crystal; system; method; remark; desorption energy of the etch product [eV]
MgCl₂(101̄4); reaction Mg(CNCH3)* + 2 Cl* → Mg vacancy + MgCl2(CNCH3)(g) at a top Mg atom (originally bonded to 5 Cl), 1.56 nm² supercell; ωB97M-V//r2SCAN+rVV10; not checked against measurements; 3.21
MnCl₂(101̄4); reaction Mn(dmpe)* + 2 Cl* → Mn vacancy + MnCl2(dmpe)(g) (dmpe = 1,2-bis(dimethylphosphino)ethane) at a top Mn atom (originally bonded to 5 Cl), 1.58 nm² supercell; HSE06-D3(BJ)//r2SCAN+rVV10; not checked against measurements; 3.29
fluorinated rutile SnO2(110), with 9.3 F per nm²; reaction Sn(CO)* + 4 F* → Sn vacancy + SnF4(CO)(g) at a top Sn atom (originally bonded to 5 O and 1 F), 1.29 nm² cell; RPBE//r2SCAN+rVV10; "not checked against measurements; a state may be metastable; sensitive to the slab's thickness"; 0.78
clean anatase TiO₂ (101) slab; reaction Ti(CF3COO)4* + 4 H* (on O) → Ti vacancy holding 4 H + Ti(CF3COO)4(g) at a top Ti atom (originally bonded to 5 O), 1.55 nm² supercell; ωB97M-V//r2SCAN+rVV10; "not checked against measurements; a state may be metastable; the last uptake includes an O atom's return to its site"; 4.63
GaF3(01-12) with one added GaF3 unit; reaction GaBr3* → GaBr3(g) at the added Ga atom (originally bonded to 6 F), 2.01 nm² cell; rev-vdW-DF2//r2SCAN+rVV10; not checked against measurements; 1.71
F-terminated m-HfO₂(1̄11) (18.3 F nm⁻²); "reaction Hf(N2H4)2* + 4 F* → Hf vacancy + HfF4(N2H4)2(g) at a top Hf atom (originally bonded to 6 F; already out on the surface, 6.3 Å from its lattice site), rebuilt surface structure, A_cell = 1.31 nm²"; RPBE//r2SCAN+rVV10; "not checked against measurements; the surface has many rebuilt forms, and lower ones may exist; the surface is metastable, as it has a lower form"; 0.58
CaO(100) at zero adsorbate coverage; reaction CaCl2(py)* + 2 H* (on O) → Ca vacancy holding 2 H + CaCl2(py)(g) (py = pyridine) at a top Ca atom (originally bonded to 5 O), 1.37 nm² supercell; rev-vdW-DF2//r2SCAN+rVV10; "not checked against measurements; a state may be metastable"; 3.77
α-AlF₃(011̄2) at its fivefold-coordinated site; reaction Al(tfac)* + 2 F* → Al vacancy + AlF2(tfac)(g) (tfac = trifluoroacetylacetonate) at a top Al atom (originally bonded to 5 F), 1.92 nm² supercell; ωB97M-V//r2SCAN+rVV10; not checked against measurements; 5.89